Within r2SCAN with semicore states, a Ga atom (bonded to 4 O at 1.80 to 1.93 Å) in a-InGaZnO₄ (low density, 4.75 g/cc) (defect-free quenched configuration #5) (remark: such values missed their lab check; a learned potential made the glass; the sign means little, as η is near 1) is found to have a quadrupole coupling C_Q of ⁷¹Ga of 24.5 MHz.